DFT results

NaCl(100) (Fm-3m)/GaAs(110) (F-43m) interface, lattice match 2
functional: r²SCAN+rVV10 with HSE06 band edges
VBO (NaCl − GaAs): -3.67 eV
CBO (NaCl − GaAs): 1.71 eV

ZnF2(110) (P4_2/mnm)/CuI(110) (F-43m) interface
functional: r²SCAN+rVV10 with HSE06 band edges
VBO (ZnF2 − CuI): -4.84 eV
CBO (ZnF2 − CuI): -1.25 eV

Ge(111) (Fd-3m)/Mg2Sn(111) (Fm-3m) interface
functional: r²SCAN+rVV10 with HSE06 band edges
VBO (Ge − Mg2Sn): -0.0956 eV
CBO (Ge − Mg2Sn): 0.534 eV

Na2O(111) (Fm-3m)/Al4C3(0001) (R-3m) interface
functional: r²SCAN+rVV10 with HSE06 band edges
VBO (Na2O − Al4C3): -1.92 eV
CBO (Na2O − Al4C3): -0.474 eV

P63/mmc GaS(0001) on P63/mmc Sc2O2S(0001), fit 2
functional: r²SCAN+rVV10 with HSE06 band edges
VBO (GaS − Sc2O2S): -0.129 eV
CBO (GaS − Sc2O2S): -1.09 eV

F-43m BeS(110) on P42/mnm TiO2(100)
functional: r²SCAN+rVV10 with HSE06 band edges
VBO (BeS − TiO2): 1.59 eV
CBO (BeS − TiO2): 2.29 eV

CaS(100) (Fm-3m)/BaO(100) (Fm-3m) interface
functional: r²SCAN+rVV10 with HSE06 band edges
VBO (CaS − BaO): 1.05 eV
CBO (CaS − BaO): 1.22 eV

CaSnO3(10-14) (R-3)/SnO2(100) (P4_2/mnm) interface, lattice match 2
functional: r²SCAN+rVV10 with HSE06 band edges
VBO (CaSnO3 − SnO2): 0.363 eV
CBO (CaSnO3 − SnO2): 2.31 eV

ZnO(10-10) (P6_3mc)/CdO(100) (Fm-3m) interface
functional: r²SCAN+rVV10 with HSE06 band edges
VBO (ZnO − CdO): 0.116 eV
CBO (ZnO − CdO): 1.76 eV

NaCl(110) (Fm-3m)/Si3Ge(112) (P-4m2) [diamond structure (110)] interface, lattice match 2
functional: r²SCAN+rVV10 with HSE06 band edges
VBO (NaCl − Si3Ge): -4.43 eV
CBO (NaCl − Si3Ge): 1.43 eV

MgBr2(0001) (P-3m1)/SmSI(0001) (R-3m) interface
functional: r²SCAN+rVV10 with HSE06 band edges
remark: 4f levels left out
VBO (MgBr2 − SmSI): -1.36 eV
CBO (MgBr2 − SmSI): 0.922 eV

PbO(100) (Pbcm)/SnNb2O6(100) (C2/c) interface
functional: r²SCAN+rVV10 with HSE06 band edges
VBO (PbO − SnNb2O6): -0.126 eV
CBO (PbO − SnNb2O6): 0.293 eV

MgI2(0001) (P-3m1)/InP(111)B (F-43m) interface
functional: r²SCAN+rVV10 with HSE06 band edges
VBO (MgI2 − InP): -2.13 eV
CBO (MgI2 − InP): 0.629 eV

CaZrO3(010) (Pnma)/LaSF(001) (P4/nmm) interface
functional: r²SCAN+rVV10 with HSE06 band edges
VBO (CaZrO3 − LaSF): -1.38 eV
CBO (CaZrO3 − LaSF): 1.89 eV

GeSe(100) (Pnma)/Ag2BaSnSe4(001) (I222) interface
functional: r²SCAN+rVV10 with HSE06 band edges
VBO (GeSe − Ag2BaSnSe4): -0.248 eV
CBO (GeSe − Ag2BaSnSe4): 0.211 eV

SrH2(100) (Pnma)/ZnS(110) (F-43m) interface
functional: r²SCAN+rVV10 with HSE06 band edges
VBO (SrH2 − ZnS): -0.658 eV
CBO (SrH2 − ZnS): 0.149 eV